Calculated properties

Within optB88-vdW//rev-vdW-DF2, CH2OH adsorbed on the (211) face of rhodium already covered with 1.7 cyclopentadienyl ligands per square nanometer (surface cell area 1.78 nm²) (remark: the same calculation in rev-vdW-DF2 missed its lab check on clean surfaces; the search may have missed a lower arrangement of the layer; the clean surface's cell may differ in width) is found to have a coverage-induced change in adsorption energy from the clean surface (positive if weaker) of 0.09 eV.
CH2 adsorbed on ethylbenzene-precovered Ru(0001) (1.3 PhEt/nm²) (1.59 nm² cell, PhEt: ethylbenzene) was studied in optB88-vdW//rev-vdW-DF2 (remark: the same calculation in rev-vdW-DF2 missed its lab check on clean surfaces; the clean surface's cell may differ in width), where its coverage-induced change in adsorption energy from the clean surface (positive if weaker) equals 0.04 eV.